Computed values

Formula, Space group, Theory, E_form [eV/atom]
BaSr3ZnCd, Amm2, PET-MAD-S 1.6 (machine-learned potential), -0.2